DFT results

wurtzite ZnO (space group P63mc), interstitial O, charge +1, spin 1/2, about C1 symmetry, nucleus: Zn with 4 O at 1.91 to 2.07 Å, 2.07 Å from the atom with the most spin, mean of 2 alike by HSE06 (remark: the isotropic part lacks core polarization) -> smallest-magnitude principal value of the ⁶⁷Zn hyperfine tensor -4.15 MHz, intermediate-magnitude principal value of the ⁶⁷Zn hyperfine tensor -8.07 MHz, ⁶⁷Zn HFC tensor eigenvalue of greatest magnitude -9.10 MHz
InGaZnO₄ (IGZO) (space group P2/m), Al-for-Ga substitution next to a Zn vacancy, Ga and Zn ordered in rows, charge -1, spin 1/2, about C1 symmetry, nucleus: Zn with 4 O at 1.97 to 1.99 Å, 1.99 Å from the atom with the most spin by HSE06 (remark: this charge is never the stable one; the isotropic part lacks core polarization) -> smallest-magnitude principal value of the ⁶⁷Zn hyperfine tensor -14.5 MHz, intermediate-magnitude principal value of the ⁶⁷Zn hyperfine tensor -15.0 MHz, ⁶⁷Zn HFC tensor eigenvalue of greatest magnitude -18.2 MHz